Calculated properties

crystal	symmetry	theory	result
In2Ga2P3Bi	Cmm2	r2SCAN+rVV10	formation energy -0.22 eV per atom
TaRu2Al3	P4mm	MACE-MPA-0 (machine-learned potential)	shear modulus (Hill average) 98.45 GPa; Young's modulus (Hill average) 252.3 GPa; elastic constant C11 323.5 GPa; elastic constant C12 153.9 GPa; elastic constant C13 134.0 GPa; elastic constant C33 257.0 GPa
VAl	Cmmm	LDA	formation energy -0.21 eV per atom
Cs2SiH6	Fm-3m	MACE-MPA-0 (machine-learned potential)	volume 17.7 Å³ per atom
YbPdAg4	F-43m	HSE	formation energy -0.22 eV per atom
ScIrRhSi2	I-4m2	GGA-PBEsol	density of states within about 0.2 eV of the Fermi level 0.389 states/eV per atom; shear modulus (Hill average) 91.27 GPa; Young's modulus (Hill average) 235.8 GPa; elastic constant C11 302.5 GPa; elastic constant C12 148.8 GPa; elastic constant C13 117.0 GPa
Mn2PdGe	P4/mmm	GGA-PBEsol	density of states within about 0.2 eV of the Fermi level 0.817 states/eV per atom; mean Fermi velocity 2.358 10⁵ m/s; spin polarisation near the Fermi level -9.24 %; shear modulus (Hill average) 64.61 GPa; Young's modulus (Hill average) 167.9 GPa; elastic constant C11 196.0 GPa
SrZnPd4	Cmmm	GGA-PBEsol	density of states within about 0.4 eV of the Fermi level 0.502 states/eV per atom; shear modulus (Hill average) 48.04 GPa; Young's modulus (Hill average) 127.0 GPa; highest zone-centre vibration of the computed cell 242.0 cm⁻¹; Poisson's ratio (Hill average) 0.322; longitudinal speed of sound in a polycrystal 4.508 km/s